DFT results

Q: What does HSE06 give for Hf3S2Se2Te2 (P3m1) (remark: doubtful: it includes the strain energy of another functional's geometry)?
A: The heat of formation is -1.4 eV atom⁻¹.

Q: What does PBEsol give for the cesium strontium hydride Cs<sub>2</sub>SrH<sub>4</sub> (I4/mmm, no. 139)?
A: The heat of formation is -0.3 eV atom⁻¹.

Task: estimate the LDA result for BaSrO4 (Cmmm) (+1% biaxial strain in the (100) plane, other dimensions held).
Answer: static dielectric constant ε<sub>0</sub> 22

Q: What does r2SCAN give for Na3AgAu2C6 (C2/m)?
A: The harmonic mean of the directional hole effective masses is 0.863 mₑ, the frequency of the highest optical mode at Γ in the computed cell is 2030 cm^-1 and the NaAgC<sub>2</sub>–NaAuC<sub>2</sub> mixing energy (P4/mmm endmembers as reference) is -2.418 meV atom⁻¹.

Task: estimate the MACE-MPA-0 (machine-learned potential) result for ordered Mg<sub>0.2</sub>Hg<sub>0.8</sub>O (I-4, no. 82).
Answer: mean atomic volume 17 Å³ per atom

Task: estimate the MACE-MPA-0 (machine-learned potential) result for MgAgAs-type PtTiGe ((110)-plane biaxial strain: +3%).
Answer: mean atomic volume 18 Å³ per atom

Task: estimate the r²SCAN+rVV10 result for ordered Mo<sub>0.5</sub>W<sub>0.5</sub>O<sub>3</sub> (Cmm2, no. 35).
Answer: mean atomic volume 14 Å³ per atom

Q: What does mBEEF give for Au<sub>4</sub>BP (P4/mmm, no. 123)?
A: The density of states within about 0.2 eV of the Fermi energy is 0.423 states/eV per atom.

Q: What does r2SCAN give for CsSbCl6 (R-3)?
A: The mean atomic volume is 31 Å³ per atom.

Q: What does SCAN give for the cesium potassium gold fluoride Cs<sub>2</sub>KAuF<sub>6</sub> (Fm-3m, no. 225) (remark: doubtful: a missing or small moment may come from starting with too little spin, or none)?
A: The density of states within about 0.2 eV of the Fermi energy is 1.052 states/eV per atom.

Q: What does PET-OMat-S (machine-learned potential) give for In4Al2PSb5 (P3m1) (+1.5% biaxial strain in the (0001) plane)?
A: The lowest Γ-point phonon frequency excluding acoustic modes (imaginary reported as negative) is 22.40 cm^-1.

Task: estimate the HSE06 result for the calcium zinc arsenide CaZnAs (C2/m, no. 12).
Answer: mean atomic volume 23 Å³ per atom

Q: What does HSE06 give for the zirconium vanadium carbide ZrV<sub>2</sub>C (Cmcm, no. 63) (remark: without LO-TO splitting)?
A: The highest optical phonon frequency at Γ is 523 cm^-1.

Q: What does PBEsol give for IrNiIn<sub>4</sub> intermetallic (P4/mmm, no. 123)?
A: The heat of formation is -0.1 eV atom⁻¹.

Task: estimate the PBEsol result for In2AlGaS4 (Cm).
Answer: orientationally averaged electronic relative permittivity ε<sub>r</sub>,∞ 9.539 and long-wavelength index of refraction (isotropic average) 3.088

Task: estimate the PBEsol result for tetragonal GaMn<sub>3</sub> (under uniaxial strain of -2% in the [001] direction).
Answer: mean atomic volume 12 Å³ per atom

Q: What does PBEsol give for ZrNi<sub>2</sub>Sn intermetallic (P6<sub>3</sub>/mmc, no. 194)?
A: The heat of formation is -0.6 eV atom⁻¹.

Task: estimate the r²SCAN+rVV10 result for TiRu2NiAl2 (Cmmm).
Answer: calculated bandgap energy 0.0 eV

Q: What does HSE12 give for zirconium monogermanide (Cmcm, no. 63) ((001)-plane biaxial strain: -3%) (remark: without LO-TO splitting)?
A: The highest optical phonon frequency at Γ is 276 cm^-1.

Q: What does GFN1-xTB (tight binding) give for InAl3As4 (Pmm2)?
A: The mean atomic volume is 23 Å³ per atom.

Task: estimate the r2SCAN result for Tl<sub>2</sub>YLaTe<sub>3</sub>S (Pm, no. 6) (remark: without LO-TO splitting).
Answer: highest optical phonon frequency at Γ 216 cm^-1

Q: What does PBEsol+SOC give for chi-Co<sub>3</sub>W ((10-10)-plane biaxial strain: -3%)?
A: The density of states within about 0.2 eV of the Fermi energy is 0.812 states/eV per atom, the maximum local spin moment is 0.269 μB and the maximum absolute m<sub>orb</sub> over all atomic sites is 0.011 μB.

Q: What does rVV10 give for Ag<sub>4</sub>Br<sub>2</sub>I<sub>3</sub>Cl<sub>3</sub> (Cm, no. 8)?
A: The heat of formation is -0.5 eV atom⁻¹.

Task: estimate the HISS result for Ba<sub>3</sub>Eu<sub>3</sub>Ca<sub>2</sub>Mg<sub>4</sub> intermetallic (I4/mmm, no. 139) (remark: not the ground state).
Answer: density of states within about 0.4 eV of the Fermi energy 0.863 states/eV per atom, spin polarisation in the vicinity of the Fermi level -3.20 % and maximum local spin moment 7.117 μB